According to MACE-MPA-0 (machine-learned potential), Ni4 Pt4 Ru4 Ta3 Ti1 [Immm] has a modulus of rigidity (Hill average) of 128.7 GPa, a modulus of elasticity (Hill average) of 331.6 GPa, a maximum zone-centre phonon frequency ω<sub>max</sub> of the modelled cell of 226.2 cm^-1, a mixing energy relative to TaRuNiPt and TiRuNiPt in the Pmmm structure of -4.270 meV atom⁻¹, a VRH Poisson's ratio of 0.289 and a longitudinal wave speed c<sub>L</sub> in a polycrystal of 5.440 km s⁻¹. According to HSE06, the (110) surface of LiPdH [P4/mmm] (9.7 Å film) (remark: doubtful: it includes the strain energy of another functional's geometry) has an E<sub>surf</sub> of 0.84 J/m².